First-principles data

According to r2SCAN, a Zn atom (bonded to 4 O; 3.40 Å from the defect) at interstitial H (charge -1; as a hydroxyl; nearest metals Zn at 2.5 Å, Zn at 2.5 Å, Zn at 3.3 Å, Zn at 3.4 Å and Zn at 3.6 Å) in amorphous gallium zinc oxide with an atomic Ga:Zn ratio of 1:5 (remark: not checked against measurements; a learned potential made the glass; it may ionize in a larger cell; metals trap two of the electrons, and in HSE06 such forms are almost never as stable as charge +1; without the cell's charged background, about 0.2 eV higher per unit of positive charge; with the core hole its sign may differ) has an initial-state Zn 1s core-level shift (CLS) from the mean Zn binding energy in the defect-free film of 0.02 eV and a Zn 1s binding energy shift in the initial-state approximation, relative to the same atom without the defect of 0.04 eV.